DFT results

[r2SCAN on r2SCAN+rVV10 geometries] free-standing ZrO2 slab (parent phase: tetragonal P42/nmc, orientation: (001), cation layers: 8), Miller indices referred to a 3.6 × 3.6 × 5.2 Å cell, 2 H2O adsorbed per 26 Å² surface cell on each side (remark: not checked against measurements; it may have no barrier to the lower form; sensitive to the arrangement of H; only metastable): magnitude of the difference between its faces' vacuum levels = 0.01 eV
[r2SCAN on r2SCAN+rVV10 geometries] free-standing HfO2 slab (parent phase: tetragonal P42/nmc, orientation: (101), cation layers: 5), Miller indices referred to a 3.6 × 3.6 × 5.2 Å cell, 4 H2O adsorbed per 45 Å² surface cell on each side (remark: not checked against measurements; it may have no barrier to the lower form; some molecules are loosely bound and turn easily; sensitive to the arrangement of H; only metastable): magnitude of the difference between its faces' vacuum levels = 0.24 eV
[r2SCAN+rVV10] a free-standing (100) film of 6 cation layers cut from non-polar orthorhombic (Pbcn) Hf0.5Zr0.5O2, indexed on a 4.9 × 5.7 × 5.2 Å cell, Hf and Zr in alternate planes, with 1 H2O taken up on each face per 30 Å² cell (remark: not checked against measurements; sensitive to the arrangement of H): magnitude of the difference between its faces' vacuum levels = 0.02 eV, change in ionisation energy from the bare film (from the bulk band edge, mean of both faces) = -0.76 eV